{"formula": "(1 1 0) MoV5 surface", "sg": "C2/m", "case": "11.0 Å thin film", "xc": "HISS", "remark": "doubtful: it includes the strain energy of another functional's geometry", "γ_surf [J/m2]": 2.93}
{"formula": "(0 1 0) Al4Co2Ru3Ta surface", "sg": "Amm2", "case": "8.4 Å thin film", "xc": "DFT-HSE06", "remark": "doubtful: it includes the strain energy of another functional's geometry", "γ_surf [J/m2]": 2.30}
{"formula": "(1 1 0) Ca2O6RhRu surface", "sg": "C2/m", "case": "11.9 Å thin film", "xc": "BEEF-vdW", "remark": "doubtful: it includes the strain energy of another functional's geometry", "γ_surf [J/m2]": 1.48}
{"formula": "(1 0 0) AlGe2LaTi surface", "sg": "I-4m2", "case": "10.2 Å thin film", "xc": "DFT-r2SCAN", "γ_surf [J/m2]": 1.42}
{"formula": "(0001) Cu8Ga6Ni surface", "sg": "R-3", "case": "9.9 Å thin film", "xc": "PET-OMat-S (machine-learned potential)", "γ_surf [J/m2]": 0.93}
{"formula": "(10-10) BaCuO2 surface", "sg": "P3_121", "case": "11.4 Å thin film", "xc": "r²SCAN+rVV10", "γ_surf [J/m2]": 0.92}
{"formula": "Ca2Rh", "sg": "Fm-3m", "case": "(111) surface, 7.9 Å film", "xc": "optB86b-vdW", "remark": "doubtful: it includes the strain energy of another functional's geometry", "γ_surf [J/m2]": 0.69}
{"formula": "ZrAuIn", "sg": "F-43m", "case": "(110) surface, 11.3 Å film", "xc": "DFT-r2SCAN", "γ_surf [J/m2]": 1.79}